polar orthorhombic HfO₂ in Pca2₁, No. 29, N_{O}, 4-coordinate O site, mean O–Hf bond length 2.18 Å, spin-only moments 1 μB (charge 0) and 0 μB (charge -1), charge 0 in a higher-lying local minimum; r2SCAN meta-GGA (remark: such values missed their lab check); relaxation energy in charge state 0, from the equilibrium geometry of charge state -1: 0.95 eV; Huang–Rhys factor for lattice relaxation after the charge-state change -1 → 0, evaluated in charge state 0: 30; effective phonon energy at charge 0, 0/-1 configuration coordinate: 25 meV; relaxation energy in charge state -1, from the equilibrium geometry of charge state 0: 1.18 eV; Huang–Rhys factor for lattice relaxation after the charge-state change 0 → -1, evaluated in charge state -1: 36; effective phonon energy at charge -1, 0/-1 configuration coordinate: 28 meV